Simulation summary

Mo [Im-3m], vanadium atoms randomly occupying molybdenum lattice sites, concentration of 25.0 per 100 host sites; GGA-PBEsol; typical spacing from one vanadium atom to the closest other vanadium atom: 2.65 angstrom; typical nearest-neighbor distance from V to Mo: 2.63 angstrom; typical spacing from one molybdenum atom to the closest other molybdenum atom: 2.65 angstrom